hydroxylated hexagonal La2O3(0001), with 10.0 OH per nm², C atom (bonded to 3 H and C; one of 2 alike) of intact adsorbed iPrOH, coverage 0.83 per nm²
functional: r²SCAN ΔSCF on r²SCAN+rVV10 geometries
remark: not checked against measurements; one of several forms of this termination; the surface is metastable, as it has a lower form
initial-state part of the C 1s shift (relative to C bonded to 3 H and C in gaseous iPrOH, a mean over 2 such atoms): -0.22 eV

OH-terminated amorphous Al2O3 (7.2 OH nm⁻²), C atom (bonded to H and 2 N; one of 2 alike) of intact adsorbed 1,2,4-triazole, 0.90 nm⁻² coverage
functional: r²SCAN ΔSCF on r²SCAN+rVV10 geometries
remark: not checked against measurements; one small patch, and a learned potential made the glass; the surface is metastable, as it has a lower form
initial-state part of the C 1s shift (relative to C bonded to H and 2 N in gaseous triazole, a mean over 2 such atoms): 0.69 eV

bare W(110), C atom (in C8H10O2Ru; bonded to 2 H, C and Ru; one of 2 alike) of the adsorbed product of the step Ru(dmbd)(CO)3 → Ru(dmbd)(CO)2* + CO* (dmbd = 2,3-dimethylbutadiene), coverage 0.88 per nm²
functional: r²SCAN ΔSCF on r²SCAN+rVV10 geometries
remark: not checked against measurements; the product may have lower forms
initial-state part of the C 1s shift (relative to C bonded to 2 H, C and Ru in gaseous Ru(dmbd)(CO)3, after adding the adsorbate-free surface's work function): 0.78 eV

monoclinic HfO2, O-site C adjacent to Hf-site Sc, charge +3, on the O site with 3 Hf at 2.04 to 2.14 Å, atom: C with 2 O at 1.33 to 1.36 Å, 2 Hf at 2.34 to 2.62 Å and 1 Sc at 2.39 Å, part of the defect
functional: r²SCAN ΔSCF
remark: such values missed their lab check
initial-state contribution to the C 1s core-level shift relative to interstitial C in charge state +4: -2.60 eV